Computed values

HSE06 predicts that a Fe substitutional on Ga (Fe(Ga)) in monoclinic gallium oxide (charge 0, spin 5/2, on the Ga site with 6 O at a mean 2.00 Å, about Cs symmetry, nucleus: Ga with 4 O at 1.83 to 1.86 Å, 3.34 Å from the atom with the most spin, mean of 2 alike) (remark: the isotropic part lacks core polarization) has a principal ⁶⁹Ga hyperfine value (smallest in size) of 2.99 MHz, a principal ⁶⁹Ga hyperfine value (middle in size) of 3.48 MHz and a principal ⁶⁹Ga hyperfine value (largest in size) of 5.41 MHz.
HSE06 predicts that a Ni interstitial (Ni(i)) in hexagonal gallium nitride (charge +2, spin 1, about C3v symmetry, nucleus: Ga with 4 N at 1.93 to 2.01 Å, 4.07 Å from the atom with the most spin, mean of 3 alike) (remark: the isotropic part lacks core polarization) has a principal ⁶⁹Ga hyperfine value (smallest in size) of 26.4 MHz, a principal ⁶⁹Ga hyperfine value (middle in size) of 26.4 MHz and a principal ⁶⁹Ga hyperfine value (largest in size) of 38.4 MHz.
HSE06 gives an As vacancy (V(As)) in zincblende gallium arsenide [F-43m] (charge 0, spin 1/2, about Cs symmetry, nucleus: Ga with 4 As at 2.45 to 2.46 Å, 4.14 Å from the atom with the most spin, mean of 2 alike) (remark: this charge is never the stable one; the isotropic part lacks core polarization) a principal ⁶⁹Ga hyperfine value (smallest in size) of 133 MHz, a principal ⁶⁹Ga hyperfine value (middle in size) of 135 MHz and a principal ⁶⁹Ga hyperfine value (largest in size) of 152 MHz.
HSE06 predicts that Al on Ga's site next to interstitial F in InGaZnO4 [P2/m] (Ga and Zn ordered in rows, charge +2, spin 3/2, about C1 symmetry, nucleus: Ga with 5 O at 1.89 to 2.10 Å, 4.38 Å from the atom with the most spin) (remark: the isotropic part lacks core polarization) has a principal ⁶⁹Ga hyperfine value (smallest in size) of -31.3 MHz, a principal ⁶⁹Ga hyperfine value (middle in size) of -31.8 MHz and a principal ⁶⁹Ga hyperfine value (largest in size) of -34.1 MHz.